DFT results

Crystal; Space group; Case; Functional; Result
RbNaS; P4/nmm; Rb on Na's site, in the growth that favours it most; r²SCAN+rVV10 with HSE06 band edges; defect formation energy at the valence band maximum (q = 0) 0.84 eV
ScBiO₃; R3c, #161; tin-on-bismuth substitution, in the growth regime where the defect forms most readily; r²SCAN with HSE06 band edges; "defect formation energy at the valence band maximum (q = +1) -0.81 eV; defect formation energy at the valence band maximum (q = 0) 2.12 eV; defect formation energy at the valence band maximum (q = -1) 4.17 eV"